First-principles data

[dielectric-dependent PBE0] amorphous Nb0.9Ga0.1O2.4 on monolayer WS2 (remark: a learned potential made the glass; this method failed its lab check): calculated insulator gap = 5.408 eV
[dielectric-dependent PBE0] a-Si0.6Mg0.4O0.97N0.42/GaN insulator-semiconductor interface (remark: a learned potential made the glass): calculated insulator gap = 6.201 eV
[dielectric-dependent PBE0] a-Nb0.9Zr0.1O2.45/4H-SiC insulator-semiconductor interface (remark: a learned potential made the glass): calculated insulator gap = 5.381 eV
[dielectric-dependent PBE0] a-Ta0.7Si0.3O1.71N0.43/4H-SiC insulator-semiconductor interface (remark: a learned potential made the glass): calculated insulator gap = 4.882 eV
[dielectric-dependent PBE0] a-MgO0.61N0.26/Si insulator-semiconductor interface (remark: a learned potential made the glass; this method failed its lab check): calculated insulator gap = 3.254 eV
[dielectric-dependent PBE0] a-Zr0.6Si0.4O1.22N0.52/GaN insulator-semiconductor interface (remark: a learned potential made the glass): calculated insulator gap = 4.945 eV
[dielectric-dependent PBE0] a-Ba0.5Si0.5O1.29N0.14/GaN insulator-semiconductor interface (remark: a learned potential made the glass): calculated insulator gap = 5.947 eV
[dielectric-dependent PBE0] a-LaScO3/GaN insulator-semiconductor interface (remark: a learned potential made the glass): calculated insulator gap = 5.455 eV
[dielectric-dependent PBE0] a-Al0.6B0.4O1.5/GaN insulator-semiconductor interface (remark: a learned potential made the glass): calculated insulator gap = 8.324 eV
[dielectric-dependent PBE0] a-Si0.6Al0.4O1.8/GaN insulator-semiconductor interface (remark: a learned potential made the glass): calculated insulator gap = 8.708 eV
[dielectric-dependent PBE0] a-Al0.6Sc0.4O1.5/4H-SiC insulator-semiconductor interface (remark: a learned potential made the glass): calculated insulator gap = 6.513 eV
[dielectric-dependent PBE0] a-Ba0.7B0.3O1.15/Si insulator-semiconductor interface (remark: a learned potential made the glass; this method failed its lab check): calculated insulator gap = 5.071 eV
[dielectric-dependent PBE0] a-Nb0.8Ti0.2O2.4/Si insulator-semiconductor interface (remark: a learned potential made the glass; this method failed its lab check): calculated insulator gap = 5.295 eV
[dielectric-dependent PBE0] a-La2Si2O7/3C-SiC insulator-semiconductor interface (remark: a learned potential made the glass; this method failed its lab check): calculated insulator gap = 6.755 eV
[dielectric-dependent PBE0] amorphous Al2Be2O5 on 4H-SiC (remark: a learned potential made the glass): calculated insulator gap = 7.668 eV
[dielectric-dependent PBE0] a-Si0.6Sr0.4O1.6/4H-SiC insulator-semiconductor interface (remark: a learned potential made the glass): calculated insulator gap = 7.716 eV